{"formula": "La₃Rh₂In₃ (010)", "sg": "C2/m", "case": "11.9 Å thick layer", "xc": "DFT (PBEsol)", "work function [eV]": 3.5}
{"formula": "CoPt₃Cu₃ (112̄0)", "sg": "R3m", "case": "4.0 Å thick layer", "xc": "r2SCAN meta-GGA", "work function [eV]": 4.7}
{"formula": "orthorhombic Np (001)", "case": "3.5 Å thick layer", "xc": "HSE06 hybrid DFT", "work function [eV]": 3.1}
{"formula": "YRu₄P₂ (001)", "sg": "P4₂/mnm", "case": "3.7 Å thick layer", "xc": "vdW-DF2", "work function [eV]": 4.1}
{"formula": "Mg₃Ag₂Ga₄Al₂ (0001)", "sg": "P3̄m1", "case": "12.2 Å thick layer", "xc": "r2SCAN meta-GGA", "work function [eV]": 4.2}
{"formula": "LuPo (110)", "sg": "Fm3̄m", "case": "13.0 Å thick layer", "xc": "DFT (PBEsol)", "work function [eV]": 3.5}
{"formula": "Sc₂MoGa₅ (100)", "sg": "I4mm", "case": "6.1 Å thick layer", "xc": "DFT (PBEsol)", "work function [eV]": 4.3}
{"formula": "InNiSb (110)", "sg": "F4̄3m", "case": "6.6 Å thick layer", "xc": "DFT-LDA", "work function [eV]": 4.6}
{"formula": "MgY₃Pd₂CuAl₂ (010)", "sg": "Amm2", "case": "12.3 Å thick layer", "xc": "vdW-DF-C09", "work function [eV]": 2.6}
{"formula": "Ni₂CuIn (100)", "sg": "I4/mmm", "case": "3.8 Å thick layer", "xc": "optB88-vdW", "remark": "doubtful", "work function [eV]": 4.7}
{"formula": "W₅Cr (100)", "sg": "C2/m", "case": "9.3 Å thick layer", "xc": "MS-B86bl", "work function [eV]": 4.3}
{"formula": "Ti4AuC2As", "sg": "P-6m2", "case": "(11-20) surface, 7.7 Å film", "xc": "r²SCAN+SOC", "work function [eV]": 3.9}
{"formula": "TiPdNiAu", "case": "film, in (100) orientation,, thickness ≈ 8 Å", "xc": "DFT-LDA", "work function [eV]": 4.8}
{"formula": "PdNi3", "sg": "R-3m", "case": "(11-20) surface, 3.9 Å film", "xc": "r2SCAN meta-GGA", "work function [eV]": 4.5}
{"formula": "Sr₂Ir₂Sn (100)", "sg": "C2/c", "case": "9.9 Å thick layer", "xc": "DFT-LDA", "work function [eV]": 3.3}
{"formula": "Sr₂InSn (100)", "sg": "P2₁/m", "case": "18.7 Å thick layer", "xc": "r²SCAN+SOC", "work function [eV]": 3.0}
{"formula": "SnSb₃Te₆", "sg": "Cm", "case": "nanosheet, 2 monolayers", "xc": "rVV10", "work function [eV]": 5.1}
{"formula": "Ta4WSe10", "case": "sheet", "xc": "vdW-DF-cx", "work function [eV]": 5.4}
{"formula": "LaFe₂Si", "case": "film, in (112̄0) orientation,, thickness: approx. 8 Å, indexing: ordered cell", "xc": "HSE06 hybrid DFT", "remark": "doubtful", "work function [eV]": 3.4}
{"formula": "PdPb2", "case": "(100) film, about 14 Å thick, with Ge for the outermost Pb", "xc": "r²SCAN+SOC", "work function [eV]": 4.6}
{"formula": "RuRhTe4", "sg": "P21/c", "case": "(001) surface, 12.8 Å film", "xc": "r2SCAN meta-GGA", "work function [eV]": 4.6}
{"formula": "Pd₂Ni₂Zn₃ (101̄1)", "sg": "R3̄m", "case": "7.0 Å thick layer", "xc": "r²SCAN+rVV10", "work function [eV]": 4.3}
{"formula": "NbCrTe₅ (010)", "sg": "P2₁/m", "case": "9.6 Å thick layer", "xc": "TM", "work function [eV]": 4.9}
{"formula": "ZrTaC (110)", "sg": "C2/m", "case": "9.1 Å thick layer", "xc": "AM05", "work function [eV]": 2.5}
{"formula": "TiPtGe₂ (010)", "sg": "Pmc2₁", "case": "19.3 Å thick layer", "xc": "r2SCAN meta-GGA", "work function [eV]": 4.8}
{"formula": "VRh₂", "case": "film, in (100) orientation,, approx. thickness 10 Å, Ni instead of the outermost Rh", "xc": "DFT (PBEsol)", "work function [eV]": 4.6}
{"formula": "Ti2Al3", "sg": "P4/m", "case": "(110) surface, 13.3 Å film", "xc": "DFT (PBEsol)", "work function [eV]": 3.8}
{"formula": "Pd₂Ni₃GeSi₃ (010)", "sg": "Amm2", "case": "10.7 Å thick layer", "xc": "DFT (PBEsol)", "work function [eV]": 4.7}
{"formula": "Ti₂NbGe₆ (001)", "sg": "C222", "case": "6.7 Å thick layer", "xc": "DFT (PBEsol)", "work function [eV]": 4.2}
{"formula": "V5W4Cr", "sg": "P4/mmm", "case": "(101) surface, 11.8 Å film", "xc": "r²SCAN+rVV10", "work function [eV]": 4.1}
{"formula": "Cu₃Al₄ (112̄0)", "sg": "R3m", "case": "4.1 Å thick layer", "xc": "DFT-LDA", "remark": "doubtful: the cells may differ in a second way, such as a distortion that only some of them made, so their differences needn't come from the stated change", "work function [eV]": 4.6}
{"formula": "WNi₂ (110)", "sg": "Immm", "case": "10.6 Å thick layer", "xc": "HISS", "work function [eV]": 5.2}